- O-vacancy defect in a-InGaZnO4 cooled at 3 K ps⁻¹, average of O sites with first-shell composition In2Ga2: r²SCAN (remark: a learned potential made the glass; not checked against measurements) relative energy with respect to the average oxygen site, charge +2 -0.13 eV
- vacant O site in amorphous In–Ga–Zn oxide (In:Ga:Zn = 3:2:1), average of O sites with first-shell composition In1Ga2: r²SCAN (remark: a learned potential made the glass; not checked against measurements) relative energy with respect to the average oxygen site, charge +2 0.08 eV
- amorphous indium gallium zinc oxide (In:Ga:Zn = 2:1:3 in atomic ratio) with interstitial hydrogen, averaged over O sites coordinated by 2 In, 1 Ga and 1 Zn: r²SCAN (remark: a learned potential made the glass; not checked against measurements) relative energy with respect to the average oxygen site, charge +1 0.15 eV
- vacant O site in amorphous In–Ga–Zn oxide (In:Ga:Zn = 2:3:1), averaged over O sites coordinated by 1 In, 2 Ga and 1 Zn: r²SCAN (remark: a learned potential made the glass; not checked against measurements) relative energy with respect to the average oxygen site, charge +2 -0.07 eV
- interstitial H in amorphous In-Ga-Zn oxide (In:Ga:Zn = 5:1:3), mean over O sites bonded to 1 In + 1 Ga + 2 Zn: r²SCAN (remark: a learned potential made the glass; not checked against measurements) relative energy with respect to the average oxygen site, charge +1 0.13 eV
- amorphous indium gallium zinc oxide (In:Ga:Zn = 4:1:1 in atomic ratio) with interstitial hydrogen, averaged over O sites coordinated by 1 In, 1 Ga and 1 Zn: r²SCAN (remark: a learned potential made the glass; not checked against measurements) relative energy with respect to the average oxygen site, charge +1 -0.07 eV
- H at an interstitial site in amorphous Ga-Zn oxide (Ga:Zn = 5:1 at. ratio), average of O sites with first-shell composition Ga3Zn1: r²SCAN (remark: a learned potential made the glass; not checked against measurements) relative energy with respect to the average oxygen site, charge +1 0.23 eV
- amorphous indium gallium zinc oxide (In:Ga:Zn = 1:1:2 in atomic ratio) with interstitial hydrogen, averaged over O sites coordinated by 1 In, 1 Ga and 2 Zn: r²SCAN (remark: a learned potential made the glass; not checked against measurements) relative energy with respect to the average oxygen site, charge +1 0.10 eV
- H at an interstitial site in amorphous Ga-Zn oxide (Ga:Zn = 1:5 at. ratio), mean across O sites with 4 Zn in the first coordination shell: r²SCAN (remark: a learned potential made the glass; not checked against measurements) relative energy with respect to the average oxygen site, charge +1 -0.04 eV
- amorphous indium gallium zinc oxide (In:Ga:Zn = 1:3:2 in atomic ratio) with interstitial hydrogen, average of O sites with first-shell composition In2Ga1: r²SCAN (remark: a learned potential made the glass; not checked against measurements) relative energy with respect to the average oxygen site, charge +1 -0.15 eV
- V_O in amorphous In-Ga-O (In:Ga = 1:5 at. ratio), average of O sites with first-shell composition In2Ga2: r²SCAN (remark: a learned potential made the glass; not checked against measurements) relative energy with respect to the average oxygen site, charge +2 -0.05 eV
- V_O in amorphous Ga-Zn-O (Ga:Zn = 1:1 at. ratio), mean across O sites with 3 Ga in the first coordination shell: r²SCAN (remark: a learned potential made the glass; not checked against measurements) relative energy with respect to the average oxygen site, charge +2 0.23 eV
- vacant O site in amorphous In–Ga–Zn oxide (In:Ga:Zn = 2:1:1), average of O sites with first-shell composition Ga2Zn1: r²SCAN (remark: a learned potential made the glass; not checked against measurements) relative energy with respect to the average oxygen site, charge +2 0.05 eV
- interstitial H in amorphous Ga2O3, mean over O sites bonded to 4 Ga: r²SCAN (remark: a learned potential made the glass; not checked against measurements) relative energy with respect to the average oxygen site, charge +1 0.22 eV
- vacant O site in amorphous In–Ga–Zn oxide (In:Ga:Zn = 1:1:4), average of O sites with first-shell composition Ga1Zn2: r²SCAN (remark: a learned potential made the glass; not checked against measurements) relative energy with respect to the average oxygen site, charge +2 0.07 eV
- interstitial H in amorphous In-Ga-Zn oxide (In:Ga:Zn = 1:3:6), mean over O sites bonded to 1 In + 1 Ga + 2 Zn: r²SCAN (remark: a learned potential made the glass; not checked against measurements) relative energy with respect to the average oxygen site, charge +1 0.12 eV
- interstitial H in amorphous In-Ga-Zn oxide (In:Ga:Zn = 2:1:2), mean over O sites bonded to 2 In + 2 Zn: r²SCAN (remark: a learned potential made the glass; not checked against measurements) relative energy with respect to the average oxygen site, charge +1 -0.01 eV
- interstitial H in amorphous In-Ga-Zn oxide (In:Ga:Zn = 5:1:6), mean over O sites bonded to 3 In + 1 Zn: r²SCAN (remark: a learned potential made the glass; not checked against measurements) relative energy with respect to the average oxygen site, charge +1 0.05 eV
- vacant O site in amorphous In–Ga–Zn oxide (In:Ga:Zn = 4:2:3), average of O sites with first-shell composition Ga2Zn1: r²SCAN (remark: a learned potential made the glass; not checked against measurements) relative energy with respect to the average oxygen site, charge +2 0.38 eV
- vacant O site in amorphous In–Ga–Zn oxide (In:Ga:Zn = 3:1:2), averaged over O sites coordinated by 2 In, 1 Ga and 1 Zn: r²SCAN (remark: a learned potential made the glass; not checked against measurements) relative energy with respect to the average oxygen site, charge +2 -0.06 eV
- amorphous indium gallium zinc oxide (In:Ga:Zn = 1:4:1 in atomic ratio) with interstitial hydrogen, mean across O sites with 3 Ga in the first coordination shell: r²SCAN (remark: a learned potential made the glass; not checked against measurements) relative energy with respect to the average oxygen site, charge +1 0.09 eV
- amorphous indium gallium zinc oxide (In:Ga:Zn = 10:1:1 in atomic ratio) with interstitial hydrogen, mean across O sites with 4 In in the first coordination shell: r²SCAN (remark: a learned potential made the glass; not checked against measurements) relative energy with respect to the average oxygen site, charge +1 0.08 eV
- H at an interstitial site in amorphous In-Ga oxide (In:Ga = 2:1 at. ratio), average of O sites with first-shell composition In2Ga1: r²SCAN (remark: a learned potential made the glass; not checked against measurements) relative energy with respect to the average oxygen site, charge +1 -0.19 eV
- interstitial H in amorphous Ga-Zn oxide (Ga:Zn = 1:2), mean over O sites bonded to 2 Ga + 1 Zn: r²SCAN (remark: a learned potential made the glass; not checked against measurements) relative energy with respect to the average oxygen site, charge +1 0.21 eV